amorphous InGaZnO4 surface bearing 6.9 OH groups per nm², reaction [C6H6N]* + MoO2Cl2 → Cl* + [C6H6N]MoO2Cl at a full inhibitor layer of aniline (bound by aniline + OH* → C6H6N* + H2O; 4.3 per nm²), lateral cell area 1.16 nm², under 10 Pa of gas
functional: transition-state theory on HSE06-D3(BJ)//r2SCAN+rVV10
remark: not checked against measurements; from a constrained structure, not a true saddle; one patch of a glass that a learned potential made; the slab has a lower form; with estimated vibrations
log10 of the net turnover frequency in s⁻¹ at 250 °C, neglecting competing reactions: -2.2
log10 of the net turnover frequency in s⁻¹ at 400 °C, neglecting competing reactions: -1.7
log10 of the net turnover frequency in s⁻¹ at 550 °C, neglecting competing reactions: -1.3

bare Ru(0001), one impact of a neutral 25 eV H atom, incident along the normal, aimed at a point 0.1 Å from the highest Ru atom, on a line that passes 0.10 Å from Ru at the top and 1.48 Å from Ru 2.0 Å below the top, slab at 0 K, depths below the host's highest atom, negative above it
functional: r2SCAN molecular dynamics
remark: the pseudopotentials make the closest collision's repulsion too high; one trajectory, not a mean; leaves out the loss to the electrons, which may be larger
projectile KE after 0.1 fs: 25.38 eV
projectile KE after 1 fs: 26.64 eV
projectile KE after 1.9 fs: 27.51 eV
projectile KE after 2.8 fs: 16.04 eV
projectile KE after 3.3 fs: 0.44 eV
projectile KE after 4.4 fs: 25.25 eV

OH-terminated α-cristobalite SiO2(101) with 4.9 single Si-OH groups per nm², band of the Si-O stretch of OH bonded to Si (mixed with the bend of OH bonded to Si; motion of the slab's own bonds; 5 modes per cell) at the reacting site before the step O-H* + HfBr4 → O-HfBr3* + HBr, A_cell = 1.6 nm²
functional: rev-vdW-DF2
remark: such values missed their lab check in r2SCAN+rVV10
mean harmonic wavenumber weighted by IR intensity: 893 cm⁻¹

bare monoclinic HfO2(-111), surface Hf atom (bonded to 5 O, and to 2 F of the adsorbate; 0.4 Å below the adsorbate-free surface's top heavy atom) beside reacted XeF2 (split into Xe (on Hf) and 2 × F (on Hf)), coverage 0.76 per nm²
functional: HSE06 ΔSCF on r2SCAN+rVV10 geometries
remark: its lab check passed, but had no case like this; its calibration, in a metal, may not carry over; other products may be lower; less sure for a transition metal in a compound
Hf 4f7/2 binding energy (referenced to the vacuum level of the adsorbate-free surface, calibrated to one measured line): 21.61 eV